| formula | case | theory | remark | result |
|---|---|---|---|---|
| hydroxyl-covered monoclinic ZrO2(001) bearing 7.5 μ-OH per nm² | etch step *Zr + *OH + HF(g) + NH3(g) → *Zr-F + H2O(g) + NH3(g) (HF turning OH into H2O, with NH3 as the proton's relay), 1.07 nm² cell | rev-vdW-DF2//r2SCAN+rVV10 | not checked against measurements; a higher saddle may lie on the way; a lower path may exist; the saddle covers only a later part of the step | Ea from the start of the path 0.39 eV; transition-state energy minus the sum of the isolated reactant energies -1.47 eV |
| non-crystalline As2Se3 | reaction As-Se + H2 → As-H + H-Se of one molecule with one As-Se bond, at the bond with the lowest transition state found | PBE0-D3(BJ) on r2SCAN+rVV10 geometries | barely checked against measurements; a learned potential made the glass; probably about 0.2 eV too low, to judge by coupled cluster on molecules | activation energy Ea from the lowest-energy pre-reaction state at the bond 1.00 eV |
| (2×1)-reconstructed Ge(100) surface with each dimer atom capped by a single F | etch step (*Ge)GeF3 + HCl(g) → *GeH + GeClF3(g) (HCl breaking the last Ge-Ge back bond; once the site has reacted with 2 F2), 1.28 nm² cell | rev-vdW-DF2//r2SCAN+rVV10 | r2SCAN+rVV10 missed its lab check on barriers; other bonds change too | activation energy Ea with respect to the adsorbed reactant state 1.48 eV; transition-state energy minus the sum of the isolated reactant energies 1.13 eV |
| clean GaN(10-10) but for one Mg atom in the closest like top site not directly bonded to the site | reaction H* + H* → H2(g) (recombinative desorption) at two bonded surface atoms (Ga-H and N-H), 1.32 nm² cell | rev-vdW-DF2//r2SCAN+rVV10 | r2SCAN+rVV10 missed its lab check on barriers | reaction barrier 2.27 eV; reverse barrier from the adsorbed products 0.75 eV |